Simulation summary

| formula | case | method | remark | infrared intensity I_⊥ (per cell, field perpendicular to the surface plane) [km/mol] |
|---|---|---|---|---|
| adsorbate-free Si(001)-(2x1) | band of the rock of AsH2 bonded to Si (one mode per cell) at the reacting site after the step AsH3(g) → AsH2* + H* (at the two atoms of one dimer (bare Si and bare Ge)), supercell cross-section 2.4 nm² | rev-vdW-DF2 | not checked against measurements; the product may have lower forms | 2.0 |